ordered HfS1.5Se0.5 (space group Cm, No. 8) / MACE-MPA-0+D3(BJ) (machine-learned potential) / lowest Γ-point phonon frequency excluding acoustic modes (imaginary reported as negative): 54.35 cm-1
anti-CdCl2-type cesium oxide (11-20) surface, 4.1 Å thick film / r2SCAN meta-GGA / ionization potential: 1.95 eV